Formula, Symmetry, Functional, Remark, Energy of mixing from HfSn2SiO8 and HfGe2SiO8 in the Immm structure [meV/atom]
HfSnGeSiO8, "Imm2, orthorhombic", DFT-LDA, doubtful: it includes the strain energy of another functional's geometry, 6.067